Simulation summary

A Bi atom occupying a vanadium lattice site (next to 6 Se) in Mo2S3Se5V2 (space group P3m1) (1/6 substitution) was studied in LDA, where its average DOS within approximately ±0.4 eV of the Fermi level equals 0.398 states/eV per atom, its spin polarization near the Fermi level equals -6.12 %, its total magnetic moment per cell equals 1.552 Bohr magnetons and its largest local spin magnetic moment μ_spin equals 0.554 Bohr magnetons.
A Si atom occupying an Al lattice site (next to 3 Sb and 1 Se) in Al5Sb3Se3 (space group Pmm2) (10% Si doping) was studied in r2SCAN, where its theoretical width of the largest electronic gap close to EF equals 1.138 eV and its theoretical energy gap between occupied and unoccupied states equals 0.000 eV.
Within HSE06, a P atom occupying a Se lattice site in AuSeTl (space group C2/m) (1/12 substitution) (remark: doubtful: it includes the strain energy of another functional's geometry) is found to have an energy of substitution of 1.76 eV.
the As2BaIr2(101) surface (space group I4/mmm) (15.4 Å slab) was studied in optB88-vdW, where its WF equals 3.51 eV.